Computed values

1. Ni2Ag2Cu2Al9 intermetallic (P3m1, no. 156): r2SCAN+rVV10 mean density of states in a window of roughly ±0.4 eV centred on EF 0.222 states/eV per atom
2. Mo5Cr3N8 (molybdenum chromium nitride) (Pmm2, no. 25): HSE mean density of states in a window of roughly ±0.4 eV centred on EF 0.358 states/eV per atom
3. Ag5Cu2Au (Pmm2): GGA-PBEsol mean density of states in a window of roughly ±0.4 eV centred on EF 0.274 states/eV per atom, mixing energy relative to Ag5Cu3 and Ag5Au3 in the Pmm2 structure -15.02 meV/atom
4. TaVW4Mo2 (P-4m2), Nb substituting for Ta, 1 in 4: AM05 mean density of states in a window of roughly ±0.4 eV centred on EF 0.463 states/eV per atom
5. BaGdO3 (barium gadolinium oxide) (R-3c, no. 167): HSE (remark: doubtful: the run may have ended in a false, metastable or unconverged electronic or spin state) mean density of states in a window of roughly ±0.4 eV centred on EF 0.146 states/eV per atom
6. Y5Rh2Pd intermetallic (Fmmm, no. 69), neutral interstitial nitrogen, 32-atom supercell: GGA-PBEsol (remark: doubtful: it relaxed to a cell whose proportions differ from the given one's by over 8%) mean density of states in a window of roughly ±0.4 eV centred on EF 0.771 states/eV per atom
7. Rh3InPbS2 (rhodium indium lead sulfide) (R-3m, no. 166), neutral sulfur vacancy defect, 28-atom supercell: GGA-PBEsol mean density of states in a window of roughly ±0.4 eV centred on EF 0.409 states/eV per atom
8. Au5Ag4In2 intermetallic (Pbam, no. 55): GGA-PBEsol mean density of states in a window of roughly ±0.4 eV centred on EF 0.291 states/eV per atom
9. Sc8As3SeS4 (R-3m): r2SCAN+SOC mean density of states in a window of roughly ±0.4 eV centred on EF 0.416 states/eV per atom
10. Au4In3Sn3Sb2 (Cm), neutral Sb vacancy (site 2 of 2), 36-atom cell: GGA-PBEsol mean density of states in a window of roughly ±0.4 eV centred on EF 0.405 states/eV per atom
11. W3VS4Te4 (P3m1, no. 156): r2SCAN+D3(BJ) (remark: doubtful) mean density of states in a window of roughly ±0.4 eV centred on EF 0.166 states/eV per atom
12. Ni5Al3 (Cmmm): GGA-PBEsol mean density of states in a window of roughly ±0.4 eV centred on EF 0.459 states/eV per atom
13. PdAu3Ag5Sn3 intermetallic (P3m1, no. 156), indium replacing palladium, substitution level 1/4: r²SCAN mean density of states in a window of roughly ±0.4 eV centred on EF 0.324 states/eV per atom
14. Ta3Nb4C7 (tantalum niobium carbide) (R-3m, no. 166), phosphorus replacing carbon (site 2 of 4), 14.3% P-doped: optB88-vdW mean density of states in a window of roughly ±0.4 eV centred on EF 0.368 states/eV per atom
15. Sn3Ge4 (tin germanide) (R-3m, no. 166), arsenic replacing germanium (site 2 of 4), substitution level 1/24: r²SCAN mean density of states in a window of roughly ±0.4 eV centred on EF 0.129 states/eV per atom
16. In2B2As3Sb (Cm, no. 8), neutral antisite indium on the antimony sublattice, 48-atom supercell: r²SCAN mean density of states in a window of roughly ±0.4 eV centred on EF 0.128 states/eV per atom
17. PtB (R-3m): optB88-vdW (remark: doubtful) mean density of states in a window of roughly ±0.4 eV centred on EF 0.233 states/eV per atom
18. TiAl3-type Pd3In, lead replacing palladium (site 2 of 2), substitution level 1/24: HSE12s mean density of states in a window of roughly ±0.4 eV centred on EF 0.281 states/eV per atom
19. ScIn2S4 (scandium indium sulfide) (Imma, no. 74), neutral antisite scandium on the indium sublattice (4-fold site), 28-atom supercell: HSE mean density of states in a window of roughly ±0.4 eV centred on EF 0.320 states/eV per atom
20. Y4CNS2 (P-3m1, no. 164), neutral carbon vacancy defect, 32-atom supercell: r²SCAN mean density of states in a window of roughly ±0.4 eV centred on EF 0.358 states/eV per atom
21. Hf2PdSi2 (hafnium palladium silicide) (Immm, no. 71), arsenic replacing silicon, substitution level 1/16: r2SCAN+SOC mean density of states in a window of roughly ±0.4 eV centred on EF 0.478 states/eV per atom
22. Sc3PdAl3Si2 (scandium palladium aluminum silicide) (P31m, no. 157), tin replacing silicon, substitution level 1/6: HSE (remark: doubtful: the average over energy may be far from the value at the Fermi level itself, and can even change the other way) mean density of states in a window of roughly ±0.4 eV centred on EF 0.333 states/eV per atom
23. Ca3Ni3Ga8 intermetallic (P-1, no. 2), zinc replacing gallium (7-fold site), substitution level 1/16: r²SCAN mean density of states in a window of roughly ±0.4 eV centred on EF 0.335 states/eV per atom
24. Hf3NbTi2C6 (hafnium niobium titanium carbide) (C2/m, no. 12), neutral titanium vacancy defect, 24-atom supercell: HSE mean density of states in a window of roughly ±0.4 eV centred on EF 0.250 states/eV per atom
25. SnGeSi7C3 (Cm, no. 8): r²SCAN mean density of states in a window of roughly ±0.4 eV centred on EF 0.160 states/eV per atom, mixing energy relative to Ge2Si7C3 and Sn2Si7C3 in the Cm structure 48.39 meV/atom
26. HfVS2Se2, 2D sheet: r²SCAN mean density of states in a window of roughly ±0.4 eV centred on EF 0.372 states/eV per atom, spin polarization P close to the Fermi level 78.14 %, largest on-site spin moment 1.350 μ_B
27. Mg9InGa2 intermetallic (P4/mmm, no. 123), germanium replacing gallium, 12.5% Ge-doped: HSE03 mean density of states in a window of roughly ±0.4 eV centred on EF 0.359 states/eV per atom
28. Ti2Nb4CN5 (P1, no. 1), neutral niobium vacancy defect (site 1 of 4), 36-atom supercell: r2SCAN+D3(BJ) mean density of states in a window of roughly ±0.4 eV centred on EF 0.354 states/eV per atom
29. Ta3Nb5C4 (P3m1): mTASK mean density of states in a window of roughly ±0.4 eV centred on EF 0.276 states/eV per atom
30. Te3As4 (C2/m, no. 12): v2-sregTM mean density of states in a window of roughly ±0.4 eV centred on EF 0.201 states/eV per atom
31. MoSn2 intermetallic (I4/mcm, no. 140), germanium replacing tin, substitution level 1/16: GGA-PBEsol mean density of states in a window of roughly ±0.4 eV centred on EF 0.490 states/eV per atom
32. L12 TiAl3: optPBE-vdW mean density of states in a window of roughly ±0.4 eV centred on EF 0.562 states/eV per atom